Compound & Symmetry & System & Method & Result \\
\hline
GeSc2Se2Te2 & Imm2 & (010) surface plane, 8.6 Å thick & optB88-vdW & E_surf 0.43 J m⁻² \\
t-HfO2 & - & (100) surface plane, 7.2 Å thick & DFT-PBE & ionization potential (IP) 5.83 eV \\